DFT results

r2SCAN+rVV10 predicts that Zn-Si co-doped wurtzite Al0.75Sc0.25N with 4.17% Zn and 4.17% Si on the cation sites (stress-free, one quasi-random Al32Sc12Si2Zn2N48 cell) has a low-frequency dielectric constant for E ⊥ c, clamped cell of 9.25 and an ε33^S (static) of 12.22.

LAK + Boltzmann transport with a constant mean free path predicts that Pd3Pb2Se2 (R-3m) (r2SCAN structure) (remark: the same calculation in r2SCAN missed its lab check; the mean Hall coefficient's sign depends on the scattering that is assumed) has an ordinary Hall coefficient for B ∥ a and ωcτ ≪ 1 at 295 K (RH < 0 for electrons) of 6.61 ×10⁻¹⁰ m³/C, an ordinary Hall resistivity per unit field ρH/B at 295 K for weak B along c (negative for electron-like conduction) of 5.13 ×10⁻¹⁰ m³/C and an orientationally averaged weak-field ordinary Hall coefficient at 295 K of 6.11 ×10⁻¹⁰ m³/C.

DFT (r2SCAN) predicts that AlN:Mg,Ti (8.33 and 8.33 cat%, respectively), layered hexagonal structure with the layers fixed flat (stress-free, one quasi-random Al40Mg4Ti4N48 cell) (remark: not checked against measurements) has an a lattice parameter of 3.329 angstrom and a cell length c of 4.171 angstrom.

RPBE-D3//r2SCAN+rVV10 gives HfCl4 adsorbed on bare InP(110) (coverage 0.68 per nm², intact) (remark: the same calculation in r2SCAN+rVV10 missed its lab check) an adsorption energy, defined as E(adsorbate/surface) − E(surface) − E(free adsorbate) of -1.13 eV.

HSE06 + transition-state theory with r2SCAN prefactors predicts that H_i in a-In-Ga-Zn-O (In:Ga:Zn = 3:2:1) (174-atom sample no. 3) (remark: a learned potential made the glass; the activation energy is too high, to judge by measurements) has a defect diffusivity at 100 °C in charge state +1, as log10(D in cm²/s) of -20.1, a defect diffusivity at 200 °C in charge state +1, as log10(D in cm²/s) of -15.8, a defect diffusivity at 300 °C in charge state +1, as log10(D in cm²/s) of -13.0 and a defect diffusivity at 400 °C in charge state +1, as log10(D in cm²/s) of -11.1.

DFT (r2SCAN) predicts that V_O–H complex near the a-Al2O3/a-InGaZnO4 interface (5.1 Å into the amorphous Al2O3 from interface 2) (remark: one site in one model; includes a wider rearrangement of the stack; a lower structure may be missing; the passivant doesn't stay bonded at the defect; its depth differs with its charge; not checked against measurements) has a binding energy Eb referenced to an isolated H atom, positive for a bound state, for the Fermi level at the valence band maximum of amorphous InGaZnO4 of 4.33 eV, an E_bind of H (isolated-atom reference, positive = stable against loss of the atom), EF at mid-gap of amorphous InGaZnO4 of 3.58 eV and a binding energy of H relative to a free H atom (positive if bound), Fermi level at the CBM of amorphous InGaZnO4 of 2.82 eV.

detailed balance with unit sticking on rev-vdW-DF2 gives SiH3Cl adsorbed on Si-terminated HfSi(210) (axes b < c < a) (remark: this method missed its lab check on binding energies) a log10(k_des/s⁻¹) at 200 °C of 0.4, a log10(k_des/s⁻¹) at 300 °C of 3.3 and a log10(k_des/s⁻¹) at 400 °C of 5.2.

RPBE//rev-vdW-DF2 predicts that the reaction CH3CH* → CH2CH* + H* on Si-terminated Mo5Si3(110) has an activation energy (Ea) relative to the adsorbed reactant state of 1.11 eV.

CCSD(T)//ωB97X-D3(BJ) predicts that the electron-attachment-induced cleavage of vapor-phase LuI3 into neutral LuI2 and the atomic iodine anion (remark: not checked against measurements) has a thermodynamic threshold energy at 0 K of 0.78 eV.

r2SCAN+rVV10 gives Al substituting for Zr paired with an O vacancy at the 180° domain wall on (010) in polar orthorhombic (Pca2₁) ZrO2 (with the tetragonal pattern kept and the polar layers in register, charge +1, defect at (0, 0, 0) and (-0.25, -0.25, 0.25) of the non-polar parent's cell, 3-fold O site, one defect per 54 Å² of wall) (remark: not checked against measurements; uncorrected for its images' field, which can attract the wall) a magnitude of ΔE between the domains on either side of the wall of 0.166 eV.

HSE06 ΔSCF on r2SCAN+rVV10 geometries gives an F atom (bonded to Mo; F-Mo 1.83 Å; one of 2 alike) of intact adsorbed MoF6 on hydroxylated m-HfO2(-111) with terminal and bridging OH coverages of 2.3 and 2.3 nm⁻² (coverage 0.76 per nm²) (remark: not checked against measurements; partly dissociated, with a bond stretched by over 18%) a F 1s BE shift (reference: F attached to Mo in MoF6 vapor) of -3.08 eV.

ωB97X-D3(BJ) predicts that gaseous TiF4(AsH3) (name: (arsine)tetrafluorotitanium) has a zero point energy (ZPE) of 0.929 eV.

ωB97X-D3(BJ) gives the transition state of the gas-phase ligand exchange Si(CH3)3(N(CH3)2) + BH3 → SiH(CH3)3 + BH2N(CH3)2 (singlet path) a B-N distance (forming bond) of 1.51 angstrom and a MBO of the forming B–N bond of 0.90.

PBE0-D3(BJ)//ωB97X-D3(BJ) predicts that the gas-phase dissociative electron attachment e⁻ + GaCl2(Me-amd) → GaCl(Me-amd) + Cl⁻ (Me-amd: N,N'-dimethylacetamidinato) (remark: not checked against measurements) has a thermodynamic threshold energy at 0 K of 0.94 eV.

B2GP-PLYP-D3(BJ)//ωB97X-D3(BJ) gives the gas-phase dissociative ionization e⁻ + CuCp(CNMe) → CuCp⁺ + CNMe + 2 e⁻ (CNMe: methyl isocyanide) (remark: not checked against measurements) a thermodynamic threshold energy at 0 K of 9.97 eV.

ωB97M-V//ωB97X-D3(BJ) gives the gas-phase dissociation ZrCl4(thf)⁺ → ZrCl3(thf) + Cl⁺ (thf: tetrahydrofuran) (remark: not checked against measurements) a dissociation energy D_0 of 8.05 eV.